First-principles data

Ruddlesden-Popper Sr3Fe2O6 (I4/mmm) | DFT-HSE06 (remark: not the ground state; doubtful) | theoretical band gap: 1.26 eV
ZnGa2SnN4 (I-42m) | DFT-HSE06 | theoretical band gap: 1.91 eV
ZnHfN2 (I-42d), (001) biaxial strain, ε = +1.6% | r2SCAN+D3(BJ) | theoretical band gap: 2.56 eV
VMoSi3Ge (Cm) | optB88-vdW | theoretical band gap: 0.00 eV
Hf2Se4IBr3 (P1) | GW (G0W0 from HSE06) | theoretical band gap: 2.69 eV
SrZn (Cmcm) | DFT-HSE06 | theoretical band gap: 0.00 eV
Ag2NaInBr4 (P2/m) | DFT-HSE06 | theoretical band gap: 2.34 eV
LuTa2Ru3 (P4/mmm) | DFT-r2SCAN | theoretical band gap: 0.00 eV
tetragonal PbTiO3 (P4mm), -0.75% uniaxial strain along [110] | DD-RSH-CAM | theoretical band gap: 3.64 eV
Ni8Sn (I4/mmm), +3% biaxial strain in the (001) plane | HSE03 (remark: doubtful: the cell isn't fully relaxed) | theoretical band gap: 0.00 eV
HfV2C2 (R-3m) | vdW-DF-cx | theoretical band gap: 0.00 eV
Ba2AgAs (R3m) | SOGGA11-X | theoretical band gap: 2.37 eV
hexagonal CaH2, input structure: Cmcm, No. 63 | DFT (LDA) | theoretical band gap: 0.30 eV
TiRuSi (P-62m) | DFT-PBEsol | theoretical band gap: 0.00 eV
YCuAu2 (I4/mmm), keeping the YPtAu2 lattice | rev-vdW-DF2 | theoretical band gap: 0.00 eV
HfTi3Si2C6 (P3m1), -0.75% biaxial strain in the (0001) plane | DFT-HSE06 | theoretical band gap: 1.30 eV